Calculated properties

Y2ZnSe4 spinel, mobile electrons by HSE06 + spin-orbit coupling -> absolute Seebeck coefficient S(T = 300 K) at doping level N = 1e+18 cm⁻³ -297 μV K⁻¹, absolute Seebeck coefficient S(T = 300 K) at doping level N = 1e+19 cm⁻³ -125 μV K⁻¹, absolute Seebeck coefficient S(T = 300 K) at doping level N = 1e+20 cm⁻³ -35 μV K⁻¹
tetragonal La3YCu2O8 (P4mm, tetragonal) by DFT-r2SCAN (remark: has imaginary modes; without LO-TO splitting) -> ω_max(Γ) 534 cm^-1
orthorhombic BaIBr (Pnma, orthorhombic) by r2SCAN+rVV10 -> specific heat at constant volume at 298 K 0.214 kJ/(kg K)
orthorhombic Ca5Ge2P6 (Pbam, orthorhombic) by DFT-r2SCAN (remark: may be too low, without LO-TO splitting) -> ω_max 368 cm^-1
PbV2O6 (C2/m), electrons by r2SCAN + spin-orbit coupling (remark: The electrons are so heavy that they may hop rather than move in bands, which the calculation assumes) -> absolute Seebeck coefficient S(T = 600 K) at doping level N = 1e+18 cm⁻³ -844 μV K⁻¹, absolute Seebeck coefficient S(T = 600 K) at doping level N = 1e+19 cm⁻³ -646 μV K⁻¹, absolute Seebeck coefficient S(T = 600 K) at doping level N = 1e+20 cm⁻³ -447 μV K⁻¹, absolute Seebeck coefficient S(T = 600 K) at doping level N = 1e+21 cm⁻³ -246 μV K⁻¹
orthorhombic Li2MgGeO4 (Pmn21, orthorhombic), at 600 K by DFT-r2SCAN -> κ_ph ∥ a 11 W m⁻¹ K⁻¹, lattice thermal conductivity along the b axis 5.2 W m⁻¹ K⁻¹, κ_ph ∥ c 8.9 W m⁻¹ K⁻¹
AgBi2RhO6 (R3) by DFT-r2SCAN -> DOS-weighted average phonon frequency ω_av 278 cm^-1, Debye temperature θ_D from the average phonon frequency 533 K, largest gap in the phonon spectrum 39 cm^-1, zero-point energy 51.7 meV/atom, specific heat at constant volume at 298 K 0.287 kJ/(kg K)
Ca2P2O7·2H2O (P-1) by DFT-r2SCAN -> average phonon frequency of the Ca atoms 213 cm^-1, average phonon frequency of the H atoms 1710 cm^-1, average phonon frequency of the P atoms 641 cm^-1, average phonon frequency of the O atoms 482 cm^-1